Simulation summary

Calculations on Mg₃Zn₂STe₄ [Cm] with DFT-r2SCAN yield a crystallographic density Dx of 4.234 g/cm³, an average nearest-neighbor distance of 2.585 Å, an a-axis lattice constant of 14.46 Å, a unit-cell parameter b of 4.356 Å, a c-axis lattice parameter of 10.68 Å and a β (conventional cell) of 119.5 degrees. Calculations on KNaTeBr₄Cl₂ [C2] with DFT-r2SCAN yield a crystallographic density Dx of 3.080 g/cm³, an average nearest-neighbor distance of 2.724 Å, an a-axis lattice constant of 7.197 Å, a unit-cell parameter b of 12.51 Å, a c-axis lattice parameter of 6.950 Å and a β (conventional cell) of 91.06 degrees.